DFT results

We ran evGW0 on ice VIII (water) (I4₁/amd, tetragonal) and found that its computed bandgap energy is 10.00 eV. In the lab, H2O (ice, P63/mmc) shows an optical gap of 7.4 eV (ultraviolet absorption edge).
We ran HSE06 on monoclinic CsWO₃(OH) (P2₁, monoclinic) and found that its computed bandgap energy is 6.12 eV.
We ran HSE06 on tetragonal KSrTaO₄ (I4mm, tetragonal) and found that its computed bandgap energy is 3.52 eV.
When rhombohedral indium(III) chloride (R3̄c, rhombohedral) is calculated with HSE06, the computed bandgap energy is 3.41 eV.